Computed values

## Hf₂NiC in Cmcm, No. 63, (001) face, 8.4-Å-thick slab
hybrid DFT (HSE06) results
work function φ: 3.60 eV

## ScAg₂Zn in Cmcm, No. 63, (001) face, 9.2-Å-thick slab
DFT (PBEsol) results
work function φ: 4.25 eV

## YTi₆Sn₄ in R3̄m, No. 166, (101̄1) face, 4.8-Å-thick slab
DFT (PBEsol) results
work function φ: 4.04 eV

## Nb₂Ru₆B in Fm3̄m, No. 225, (111) face, 9.1-Å-thick slab
BEEF-vdW results
work function φ: 5.12 eV

## VNi₂Al in P4/mmm, No. 123, (110) face, 9.3-Å-thick slab
SG4 results
work function φ: 4.49 eV

## Cu₄Al, slab cut parallel to the (110) plane, ~12 Å thick ({210} of the parent cubic lattice), outermost Cu replaced by Ir
HISS results
work function φ: 4.67 eV

## NbNi in P4/mmm, No. 123, (110) face, 13.4-Å-thick slab
hybrid DFT (HSE06) results
work function φ: 4.03 eV

## SrMg₂AuGa in I4mm, No. 107, (100) face, 8.9-Å-thick slab
optB88-vdW results
work function φ: 3.60 eV